Within optB88-vdW, PdPtFeMn [No. 44] (in the MnFePtNi lattice) is found to have a density of electronic states g(E) within roughly 0.4 eV on either side of the Fermi level of 1.185 states/eV per atom and a largest atomic spin magnetic moment of 2.618 μ_B.
Zn2CaO3 [No. 119] was studied in MACE-MPA-0 (machine-learned potential), where its ΔH_f equals -1.98 eV/atom.